First-principles data

DFT (r2SCAN) run on Nb3 Ta2 Ti1 (space group P4/mmm), uniaxial [110] strain of -1.5% finished: mean atomic volume = 17.8 Å³/atom
r2SCAN+rVV10 run on MoPt2-type VNi2 finished: theoretical electronic band gap = 0.00 eV